Calculated properties

Crystal & Space group & Theory & Remark & Mixing energy relative to Na2Ag2TeSe and Na2Au2TeSe in the P4mm structure [meV/atom] \\
\hline
Na4AgAu3Te2Se2 & #42 & r2SCAN & doubtful: the cell and its end members may not have kept one structure & -3.747 \\